DFT results

Task: estimate the optB86b-vdW on r2SCAN geometries result for rhodium impurity atoms dissolved in vanadium nitride [P-6m2] (Δμ_i ≤ 0 and vacancy E_f ≥ 0 as the only bounds on the rich limits, no limits from other compounds) (remark: the same calculation in r2SCAN missed its lab check).
Answer: equilibrium activation energy of diffusion by V vacancies, from its most stable site (V-rich) 6.97 eV and equilibrium activation energy of diffusion by V vacancies, from its most stable site (N-rich) 4.24 eV